Simulation summary

## ordered Ba₀.₅Sr₀.₅SnN₂ (I-4)
mBEEF results
remark: doubtful: the cell and its end members may not have kept one structure
mixing enthalpy with respect to I-42d BaSnN₂ and I-42d SrSnN₂: 9.192 meV/atom